Ge2C (I-4m2, no. 119) by MS-B86bl → ΔE_f 0.53 eV per atom
Hf3Si3N8 (R-3m) by r²SCAN → ΔE_f -1.19 eV per atom
Sr2MgAl3 (Cm) by DFT-LDA (remark: doubtful: it includes the strain energy of another functional's geometry) → ΔE_f -0.21 eV per atom
RbK4CuO2S (P4/mmm) by HSE → ΔE_f -1.08 eV per atom
KRhS2 (R-3m) by MACE-MPA-0 (machine-learned potential) → ΔE_f -0.50 eV per atom
TiAg2BeO4 (I-42m, no. 121) by GGA-PBEsol → ΔE_f -1.77 eV per atom
ZnAl2Se3Te (P1) by r²SCAN → ΔE_f -0.87 eV per atom
Ir7PdSi4 (I-42m, no. 121) by WC → ΔE_f -0.48 eV per atom
In2Ga3Sb5 (Imm2) by DFT-LDA (remark: doubtful: it includes the strain energy of another functional's geometry) → ΔE_f -0.09 eV per atom
Hf4Sn2Bi5Sb (Fmm2) by GGA-PBEsol → ΔE_f -0.21 eV per atom
Cd3ZnSe4 (Amm2) by HSE → ΔE_f -0.78 eV per atom
fluorite-type tin dioxide (Fm-3m, no. 225) by RPA@r2SCAN → ΔE_f -1.66 eV per atom; vs observed: SnO2 (tetragonal, P42/mnm): formation enthalpy = -577.6 kJ/mol (298.15 K)
RhTa (P4/nmm, no. 129) by HSE (remark: doubtful: it includes the strain energy of another functional's geometry) → ΔE_f -0.57 eV per atom
Cu3Mo (P4/mmm, no. 123) by HSE (remark: doubtful: it includes the strain energy of another functional's geometry) → ΔE_f 0.19 eV per atom
Tl3InP2Sb2 (C2) by r2SCAN+rVV10+SOC → ΔE_f 0.05 eV per atom
ZnSiSe3 (R-3) by rev-vdW-DF2 → ΔE_f -0.36 eV per atom
Ca2LiNTe (P4/mmm, no. 123) by r²SCAN → ΔE_f -1.28 eV per atom
Zn2Pb2SeSTe2 (Pm, no. 6) by PET-MAD-S 1.6 (machine-learned potential) → ΔE_f -0.59 eV per atom
MgKP (P4/nmm, no. 129) by LAK (remark: doubtful: it includes the strain energy of another functional's geometry) → ΔE_f -0.79 eV per atom
PtSe2Br6 (P-1, no. 2) by rVV10 → ΔE_f -0.43 eV per atom
In2Mg2IBr3Cl2 (Fmmm, no. 69) by GGA-PBEsol → ΔE_f -1.23 eV per atom
AuInAs2 (P2/m, no. 10) by r²SCAN → ΔE_f -0.09 eV per atom
Al3Hf6CN2 (C2/m, no. 12) by r2SCAN+D3(BJ) → ΔE_f -1.03 eV per atom
FrCsIn2S4 (C2) by GGA-PBEsol → ΔE_f -0.93 eV per atom
Au5La (P4/mmm, no. 123) by PET-OMAD-S (machine-learned potential) → ΔE_f -0.34 eV per atom
ZnAg2GeSe3S (Cm, no. 8) by GGA-PBEsol → ΔE_f -0.29 eV per atom
Cs2FrI3Br6 (C2/m, no. 12) by PET-MAD-S 1.6 (machine-learned potential) → ΔE_f -1.28 eV per atom
AlGa2La4 (R-3m, no. 166) by SevenNet-0 (machine-learned potential) → ΔE_f -0.43 eV per atom
CaCuAl6 (P4/mmm) by vdW-DF-cx → ΔE_f -0.19 eV per atom
BaSe2Te (Cc, no. 9) by DFT-LDA (remark: doubtful: it relaxed to a cell whose proportions differ from the given one's by over 8%) → ΔE_f -0.93 eV per atom
Al2ScBN4 (Pm, no. 6) by PET-MAD-S 1.6 (machine-learned potential) → ΔE_f -1.31 eV per atom
CaSnTe2 (P4/mmm) by r²SCAN → ΔE_f -1.09 eV per atom